First-principles data

orthorhombic Na2AgAuTeSe in Pmm2, No. 25
functional: GGA-PBE
enthalpy of mixing ΔH_mix from the P4mm end members Na2Ag2TeSe and Na2Au2TeSe: -7.512 meV/atom